1. laurionite-type lead hydroxybromide: r²SCAN+rVV10 density ρ 6.75 g/cm^3, decomposition energy (negative if stable) -42 meV atom⁻¹, E_coh 3.64 eV per atom [experimental value: density 6.721 g/cm³ (rhombic (laurionite-type, bromolaurionite), single crystal, 292 K, printed as specific gravity)]
2. hexagonal Li7B6 (No. 187): PBE density ρ 1.42 g/cm^3, decomposition energy (negative if stable) 79 meV atom⁻¹, E_coh 3.86 eV per atom, DOS at the Fermi level 0.15 per eV per atom
3. orthorhombic CaYMn2O6 (No. 31): r2SCAN density ρ 5.19 g/cm^3, decomposition energy (negative if stable) -3 meV atom⁻¹, E_coh 5.82 eV per atom, DOS at the Fermi level 0.15 per eV per atom
4. LiGeBO4 (I-4): r2SCAN density ρ 3.67 g/cm^3, E_coh 5.55 eV per atom